Within BEEF-vdW on rev-vdW-DF2 geometries, an ordered monolayer of the thiol C11H25NS (R-SH → RS* + ½ H2, R = 11-aminoundecyl) on pristine Rh(111) (grafting density 4.6 molecules/nm², 2 per simulation cell) (remark: this kind of calculation missed its lab check; such changes were mostly too negative) is found to have a work-function modification Δϕ due to the coating of -2.25 eV.
Within harmonic transition-state theory on RPBE//rev-vdW-DF2, the surface reaction SiFCH3(a) → CH3(a) + SiF(a) on ZrSi2(021) terminated by Si (cell with c < a < b) is found to have a log10 k_fwd (s⁻¹) at 200 °C of -3.3, a log10 k_fwd (s⁻¹) at 300 °C of -0.6, a log10 k_fwd (s⁻¹) at 400 °C of 1.3 and a 300 °C reverse rate constant per site at unit coverages, log10(k/s⁻¹) of -3.6.